Computed values

compound & symmetry & method & result \\
\hline
Zn2MnTe3 & No. 9 & r2SCAN+rVV10 & mean Bader basin volume V_Bader of Zn 16.9 Å^3; mean Bader basin volume V_Bader of Mn 17.1 Å^3; mean Bader basin volume V_Bader of Te 41.1 Å^3 \\
Sc5CrRu6 & No. 71 & r2SCAN meta-GGA & mean Bader basin volume V_Bader of Sc 9.8 Å^3; mean Bader basin volume V_Bader of Cr 11.3 Å^3; mean Bader basin volume V_Bader of Ru 21.3 Å^3 \\
Ba3ScU2O9 & No. 8 & r2SCAN+U & mean Bader basin volume V_Bader of Ba 24.0 Å^3; mean Bader basin volume V_Bader of Sc 8.4 Å^3; mean Bader basin volume V_Bader of U 15.5 Å^3; mean Bader basin volume V_Bader of O 14.6 Å^3 \\
NaCa3RuO6 & No. 167 & r2SCAN meta-GGA & mean Bader basin volume V_Bader of Na 7.5 Å^3; mean Bader basin volume V_Bader of Ca 11.7 Å^3; mean Bader basin volume V_Bader of Ru 9.5 Å^3; mean Bader basin volume V_Bader of O 14.0 Å^3 \\